* C1 Nb1 (#225), cobalt diffusion by exchange with a vacancy, on Nb's site, paired with a vacancy of Nb: r2SCAN (remark: not checked against measurements; a lower path may be missing; activation energies built on it missed their lab check) barrier to long-range 3D migration 3.81 eV, E$_{saddle}$,max (solute hops) − E$_{min}$ (solute–vacancy pair) 1.12 eV
* zinc blende BP (#216), point defect $\mathrm{F_{P}}$: HSE06 minimum F–B interatomic distance in charge state +1 1.45 Å, displacement of F from the lattice site in charge state +1 0.54 Å, minimum F–B interatomic distance in charge state 0 1.44 Å, displacement of F from the lattice site in charge state 0 0.59 Å, minimum F–B interatomic distance in charge state -1 1.42 Å, displacement of F from the lattice site in charge state -1 0.61 Å